Calculated properties

dicobalt hexacarbonyl tert-butylacetylene adsorbed on bare Cu(111) (coverage 0.67 × 10¹⁴ cm⁻², molecular state) was studied in vdW-DF2 (remark: partly dissociated, with a bond stretched by over 18%), where its shortest bond length between an C atom of the adsorbate and an Cu atom of the surface equals 2.02 Å.